Calculated properties

Within DFT-r2SCAN, As6MnPd (C2/m) is found to have a number of 4p electrons per arsenic atom in filled states of 3.4 and an occupied As 4p band centre relative to EF of -3.91 eV.

Within r2SCAN+rVV10, Co2S3V (P21/m) is found to have a number of 3d electrons per cobalt atom in filled states of 7.7, a barycentre of the filled part of the Co 3d band referenced to the valence band edge Ev of -2.55 eV, a number of 3d electrons per vanadium atom in filled states of 3.9, a barycentre of the filled part of the V 3d band referenced to the valence band edge Ev of -2.34 eV, a number of 3p electrons per sulfur atom in filled states of 4.6 and a barycentre of the filled part of the S 3p band referenced to the valence band edge Ev of -4.13 eV.

Within DFT-r2SCAN, TaW (Cmme) is found to have a number of 5d electrons per tantalum atom in filled states of 4.1, an occupied Ta 5d band centre relative to EF of -1.90 eV, a number of 5d electrons per tungsten atom in filled states of 4.9 and an occupied W 5d band centre relative to EF of -2.52 eV.

Within r2SCAN+U, Ba6Fe4O15Y2 (P2/c) is found to have a number of 5p electrons per barium atom in filled states of 5.9, a barycentre of the filled part of the Ba 5p band referenced to the valence band edge Ev of -11.14 eV, a number of 4d electrons per yttrium atom in filled states of 1.3, a barycentre of the filled part of the Y 4d band referenced to the valence band edge Ev of -2.67 eV, a number of 3d electrons per iron atom in filled states of 5.8 and a barycentre of the filled part of the Fe 3d band referenced to the valence band edge Ev of -4.90 eV.